DFT results

Within HSE06-D3(BJ)//r²SCAN+rVV10, the reaction O-H* + (O)2AlEt* → (O)3Al* + C2H6 (later ligand exchange; following O-H* + AlEt3 → O-AlEt2* + C2H6 and then O-H* + O-AlEt2* → (O)2AlEt* + C2H6; the grafted Al is bonded to two O of the surface) on amorphous SiO2 with 4.1 OH per nm² (1.45 nm² cell) (remark: r2SCAN+rVV10 missed its lab check on barriers; may be largely strain; one patch of a glass that a learned potential made) is found to have a barrier height of 1.44 eV.

The reaction GeH4(g) + Cl* → H* + GeH3Cl(g) (exchange with a surface group; the two bonds swap partners) at a surface Si atom that is rebonded to a step on Cl-covered Si(001)-2×1 with rebonded SB steps (4.73 nm² cell) was studied in ωB97M-V//r²SCAN+rVV10 (remark: not checked against measurements), where its activation energy with respect to the adsorbed reactant equals 1.72 eV, its transition-state energy relative to the separated reactants equals 1.38 eV, its activation energy of the reverse reaction starting from the adsorbed products equals 1.47 eV and its energetic span of the reaction path, desorption included (largest rise from any state to a later one) equals 1.72 eV.

The reaction C4H11Si* + H* → C4H10 + H2Si* at a full inhibitor layer of butylsilane (bound by SiH3(nBu) + H* → SiC4H11* + H2; 2.7 per nm²) on non-crystalline Al2O3 with 7.2 surface OH groups per square nanometer (slab cell with a surface area of 1.11 nm²) was studied in HSE06-D3(BJ)//r²SCAN+rVV10 (remark: r2SCAN+rVV10 missed its lab check on layers' densities and losses; one patch of a glass that a learned potential made; the slab has a lower form), where its activation energy Ea equals 1.87 eV, its reaction energy to the adsorbed products equals -0.55 eV, its ΔE_rxn to the separated products equals 0.15 eV and its energy cost of desorbing the volatile by-product equals 0.70 eV.

Within r²SCAN+rVV10, the reaction phenol → OPh* + H* (by O-H scission) on bare (111) face of copper (slab cell with a surface area of 0.88 nm²) (remark: this method missed its lab check on barriers) is found to have an energy barrier with respect to the adsorbed state of 0.75 eV and a transition-state energy relative to the separated reactants of -0.21 eV.

Within RPBE//r²SCAN+rVV10, the etch step (*N)2(*NH)Si(OH) + H2O(g) → (*N)2Si(OH)2···*NH2 (H2O adding across the Si-N back bond (to *NH)) on (0001)-oriented β-Si3N4 covered by NH2 and NH species at respective areal densities of 6.0 and 6.0 per nm² (1.50 nm² slab model) (remark: r2SCAN+rVV10 missed its lab check on barriers) is found to have a reaction barrier measured from the adsorbed initial state of 2.39 eV, a transition-state energy relative to the separated reactants of 2.14 eV and a reverse barrier height of 0.41 eV.

Within RPBE//r²SCAN+rVV10, the reaction O-H* + Ru(EtCp)2 → O-Ru(EtCp)* + EtCpH (first ligand exchange) on hydroxylated monoclinic HfO2(-111) with 2.3 terminal and 2.3 bridging OH/nm² (lateral cell area of 1.31 nm²) (remark: r2SCAN+rVV10 missed its lab check on barriers; the reference surface relaxed to a lower form) is found to have an activation energy with respect to the adsorbed reactant of 1.87 eV, a transition-state energy relative to the separated reactants of 2.37 eV, an activation energy of the reverse reaction starting from the adsorbed products of -0.27 eV and an energetic span of the reaction path, desorption included (largest rise from any state to a later one) of 2.64 eV.

Within HSE06-D3(BJ)//r²SCAN+rVV10 with a CCSD(T) cluster correction, the reaction F* + H* → HF(g) (recombinative desorption) at two bonded surface atoms (Si-F and Ge-H) on otherwise H-terminated Si(110) (lateral cell size 1.25 nm²) (remark: r2SCAN+rVV10 missed its lab check on barriers) is found to have an activation energy Ea of 3.01 eV, an Ea,rev (from adsorbed products) of 0.33 eV and an overall barrier for reaction and desorption, taken as the largest uphill energy difference from any earlier to any later state of 3.01 eV.

Within ωB97M-V//r²SCAN+rVV10, the reaction Si3H8(g) + H* → SiH3* + Si2H6(g) (exchange with a surface group; the two bonds swap partners) at a surface Ge atom on H-covered Ge(110) (lateral cell area of 1.36 nm²) (remark: not checked against measurements; a lower path may exist) is found to have an activation energy with respect to the adsorbed reactant of 2.51 eV, a transition-state energy relative to the separated reactants of 2.08 eV, an activation energy of the reverse reaction starting from the adsorbed products of 2.76 eV and an energetic span of the reaction path, desorption included (largest rise from any state to a later one) of 2.51 eV.

The reaction H* + H* → H2(g) (recombinative desorption) at two neighbouring top atoms (Ga-H and Ga-H) on H-covered GaN(0001), with one Al atom in the nearest like top site that isn't bonded to the site (three out of four top-layer atoms carry H, 1.05 nm² simulation cell) was studied in rev-vdW-DF2//r²SCAN+rVV10 (remark: r2SCAN+rVV10 missed its lab check on barriers), where its barrier height equals 2.39 eV and its activation energy of the reverse reaction starting from the adsorbed products equals 0.33 eV.

Within r²SCAN+rVV10, the reaction SiMe2(nBu)(NMe2) → C8H20NSi* + H* (by C-H scission, with the H going to the surface's N; SiMe2(nBu)(NMe2) = butyl(dimethylamino)dimethylsilane) on pristine TiN(100) (slab cell with a surface area of 1.16 nm²) (remark: this method missed its lab check on barriers; crowded by its periodic images) is found to have an energy barrier with respect to the adsorbed state of 1.17 eV and a transition-state energy relative to the separated reactants of -0.36 eV.